Computed values

compound; system; theory; remark; result
amorphous In-Ga-Zn-O (In:Ga:Zn = 1:3:2); "O atom (neighbours Ga at 1.81 Å (which has 4 O), Zn at 1.93 Å (4 O), Zn at 1.95 Å (4 O); 2.73 Å from the defect) at an O vacancy with one H 3.6 Å away (charge -1; as H on metal; the missing O was bonded to 1 Ga and 3 Zn; the metals nearest to the vacant site are Zn at 1.2 Å, Ga at 1.6 Å, Zn at 2.4 Å, Ga at 3.0 Å and Ga at 3.5 Å)"; r2SCAN ΔSCF; "not checked against measurements; a learned potential made the glass; metals trap two of the electrons, and in HSE06 such forms are almost never as stable as charge +1; without the cell's charged background, about 0.2 eV higher per unit of positive charge"; O 1s binding energy relative to the average for oxygen in the defect-free film -0.73 eV
regular As–As bond with a single additional H atom, near the Al2O3/As-terminated In0.5Ga0.5As(001) interface; site in In0.5Ga0.5As, distance to interface 2 = 1.2 Å, lower (001) face with As termination, next to Al2O3; hybrid DFT (HSE06); "one site in one model; the passivant doesn't stay bonded at the defect"; "net spin moment of the cell at charge +1 0.00 μ_B; shortest bond length of the H atom, to As, charge state +1 1.516 Å; intrinsic atomic orbital charge, H atom, q = +1 0.00 e"